Computed values

(101)-oriented α-cristobalite SiO<sub>2</sub> with a single-silanol surface concentration of 4.9 × 10¹⁴ cm⁻², C atom (in C4H9AlO; bonded to O and 2 C) of the adsorbed product of the step O-AlMe(OiPr)* + H → O-AlMe(OCMe2)* + H2 (earlier: AlMe2(OiPr) monomer binds at O-H and loses Me as CH4), surface coverage 0.61 nm⁻²; PBEsol ΔSCF on r2SCAN+rVV10 geometries (remark: not checked against measurements; the product may have lower forms; about the mean of a spin-split line); C 1s core-level shift with respect to C bound to H, O and 2 C in gas-phase dimethylaluminum isopropoxide: -0.61 eV
bare CoSi2(111), ending in a Si-Co-Si trilayer, C atom (bonded to H and 2 C, and to Si of the surface; one of 2 alike) of intact adsorbed CpH, coverage 0.91 per nm²; RPBE ΔSCF on r2SCAN+rVV10 geometries (remark: not checked against measurements); core-level C 1s binding-energy shift (relative to C bonded to H and 2 C in gaseous CpH, 1.35 and 1.49 Å from its heavy neighbours, after adding the adsorbate-free surface's work function): -1.09 eV
O-terminated TiN(111) (1 ML of O on the sites of the next N layer, with H on one third of the O atoms), C atom (in C4H12N, which has no bond to the surface; bonded to 3 H and C) of reacted BuNH2 (turned into C4H12N (with H from the slab, with no bond to the surface)), surface coverage 1.08 nm⁻²; r2SCAN ΔSCF on r2SCAN+rVV10 geometries (remark: not checked against measurements; an idealized termination; other products may be lower; the hole is probably overscreened in this small cell; a charge-transfer final state, so the main line may lie higher); core-level C 1s binding-energy shift (relative to C bonded to 3 H and C in gaseous BuNH2, after adding the adsorbate-free surface's work function): -0.75 eV; final-state (screening) part of the C 1s shift (relative to C bonded to 3 H and C in gaseous BuNH2, after adding the adsorbate-free surface's work function): -1.48 eV
alpha-aluminium oxide, C<sub>Al</sub>–C<sub>O</sub> center, charge -3, atom: C with 1 C at 1.25 Å and 1 Al at 2.06 Å, part of the defect; r2SCAN ΔSCF (remark: such values missed their lab check; less sure, as charge may have moved towards the hole); C 1s BE shift referenced to the carbon-on-aluminum defect with charge +1: -9.47 eV; final-state relaxation contribution to the C 1s BE shift (reference: C on the Al sublattice at charge +1): -0.29 eV